Crystal  Space group  System  Functional  Lattice strain perpendicular to the (0001) planes [%]
BaSrLaRuO₆  R3  -1.5% equibiaxial strain in (0001)  DFT (PBE)  1.576
Al8C4S3O  R3m  +1% biaxial strain in the (0001) plane  DFT (PBEsol)  -0.473
Ga₄Al₃P₇  R3m  +2% equibiaxial strain in (0001)  DFT (PBE)  -0.896
MgZn₃O₄  P3m1  +2% equibiaxial strain in (0001)  DFT (PBEsol)  -2.256
In2Ga2SSe3  P3m1  +1% biaxial strain in the (0001) plane  PBE+D3(BJ)  -0.703
GaS  R3̄m  -1.2% equibiaxial strain in (0001)  PBE+D3(BJ)  0.663
NbMoSe₂Te₂  P6̄m2  -1% equibiaxial strain in (0001)  rev-vdW-DF2  0.810
Sn5SSe4  R-3m  +0.5% biaxial strain in the (0001) plane  DFT (PBEsol)  -0.525
V₂CSi  R3̄m  +0.75% equibiaxial strain in (0001)  DFT (PBEsol)  -0.579
Cs₄HgCdTe₂  R3̄m  +2% equibiaxial strain in (0001)  DFT (PBE)  -0.857
CaCdZnS₃  P3m1  -2% equibiaxial strain in (0001)  DFT (PBE)  1.490
β-Si₃N₄  -  -2% equibiaxial strain in (0001)  DFT (PBEsol)  0.954